Compound; Symmetry; Case; Functional; Remark; Result
ordered AgIn₀.₅Al₀.₅Te₂; I4̄, No. 82; -; r2SCAN+SOC; doubtful: it includes the strain energy of another functional's geometry; formation energy per atom -0.4 eV per atom
Pt₂CoAl₃; P4/mmm, No. 123; +1.5% uniaxial strain along [110]; r2SCAN+SOC; -; "DOS within ~0.2 eV of E_F 0.527 states/eV per atom; strain-induced change in total energy 1.631 meV atom⁻¹; uniaxial stress σ (positive in tension) 2.542 GPa"
YRuIr; Imma, No. 74; -; DFT (PBEsol); -; B_0 202 GPa
Cs₂RbGaF₆; R3̄, No. 148; -; DFT (r2SCAN); doubtful; Debye temperature Θ_D from the average sound velocity 238.6 K
GaB₃N₃P; R3m, No. 160; -; GFN1-xTB (tight binding); -; "elastic stiffness coefficient c13 97.24 GPa; elastic stiffness coefficient c33 541.5 GPa; elastic stiffness coefficient c44 112.5 GPa; ν_H 0.242; longitudinal wave velocity of the polycrystalline aggregate 9.594 km s⁻¹; transverse wave speed c_T in a polycrystalline solid 5.598 km s⁻¹"
AlAsO4; I-4; +1% biaxial strain in the (001) plane; hybrid DFT (HSE06); doubtful: two programs disagree under PBEsol; shortest O–X distance (X in the first shell) 1.675 angstrom
ordered K₀.₅Na₀.₅PbBr₃; R3, No. 146; +0.8% uniaxial strain along [1-100]; DFT (PBEsol); -; volume 35 Å³/atom
InPbI₂Br; Cm, No. 8; -; DFT (PBEsol); -; volume 39 Å³/atom
LiAlSe₂; P4̄m2, No. 115; -; vdW-DF-C09; doubtful; m_h* (harmonic average over directions) 0.979 m_0
SrMgAl2; R3m; -; DFT (PBEsol); without LO-TO splitting; highest optical phonon frequency at Γ 358 cm^-1
ordered Ga₀.₅Al₀.₅N; P4/mmm, No. 123; at 6 GPa; DFT (r2SCAN); -; theoretical min. direct gap 3.114 eV
Ti₂AuZn; I4/mmm, No. 139; -; PBEsol+DMFT; -; "largest paramagnetic-state d-shell local moment at long times 0.396 μB; maximum instantaneous local moment of a d shell 1.724 μB; quasiparticle mass enhancement 1.395"
anti-CdI2-type Ti2O; P-3m1; -; HSE12s; without LO-TO splitting; highest optical phonon frequency at Γ 511 cm^-1
Na2BaSiTe4; I-42m; -; DFT (r2SCAN); -; theoretical bandgap 1.4 eV
Cs₂MgI₂Cl₂; I4/mmm, No. 139; -; DFT (r2SCAN); -; formation energy per atom -2.0 eV per atom
SrSbPO₆; P312, No. 149; on the lattice of SrSbAsO6; AM05; -; theoretical min. direct gap 2.848 eV
ordered Cd₀.₄Zn₀.₆Te; R3m, No. 160; -; DFT (r2SCAN); -; "lowest zone-centre optic mode frequency (negative when imaginary) 23.41 cm^-1; directionally averaged lattice thermal conductivity κ_L at 300 K 4.473 W/(m K); lattice contribution to the thermal conductivity normal to the c axis at 300 K 4.985 W/(m K); average κ_L at 300 K (isotopically pure) 4.579 W/(m K)"
Si₂C₃; I4̄m2, No. 119; -; TM; -; formation energy per atom 0.0 eV per atom
RhCuAl₂; P4/mmm, No. 123; -; DFT (PBEsol); -; "DOS within ~0.2 eV of E_F 0.292 states/eV per atom; Fermi-surface average of v_F 7.305 10⁵ m/s; G_VRH 72.82 GPa; Young's modulus (Voigt–Reuss–Hill average) 190.6 GPa; ν_H 0.309; longitudinal wave velocity of the polycrystalline aggregate 6.126 km s⁻¹"
half-Heusler ZrRhSb; -; -; PET-MAD-S 1.6 (machine-learned potential); -; volume 21 Å³/atom
B19 WIr; -; -1.5% biaxial strain in the (100) plane; hybrid DFT (HSE06); without LO-TO splitting; highest optical phonon frequency at Γ 204 cm^-1
Ti₃NbCN₃; R3m, No. 160; -; PET-MAD-S 1.6 (machine-learned potential); -; B_0 255 GPa
Fe₂Co₃; I4/mmm, No. 139; -; PET-OMat-S (machine-learned potential); -; formation energy per atom 0.0 eV per atom
MgRuGa; Pmmm, No. 47; -; DFT (LDA); -; volume 17 Å³/atom
MgSnSb₂; I4̄2d, No. 122; -; DFT (LDA); -; volume 33 Å³/atom
SrLa; P4/nmm; -; hybrid DFT (HSE06); doubtful; Fermi-surface average of v_F 2.211 10⁵ m/s
Rh₃Cu; P4/mmm, No. 123; -; MS0; doubtful; Fermi-surface average of v_F 4.309 10⁵ m/s
IrPd₃; I4/mmm, No. 139; -; DFT (PBEsol); -; formation energy per atom 0.1 eV per atom
PbSnSe₂; P4/mmm, No. 123; -0.8% biaxial strain in the (001) plane; DFT (PBEsol); -; "strain-induced change in total energy 1.744 meV atom⁻¹; half-trace of the in-plane stress tensor (compression negative) -1.262 GPa"
Tl2In3Br3I2; C2/m; -; DFT (r2SCAN); -; "direction-averaged optical dielectric constant 5.489; long-wavelength index of refraction (isotropic average) 2.343"
Y2AgSi; Fm-3m; -; WC; -; volume 22 Å³/atom
TaIrCoAl; R3m; -3% biaxial strain in the (110) plane; MS1; -; magnetic moment per atom 0.0 μB per atom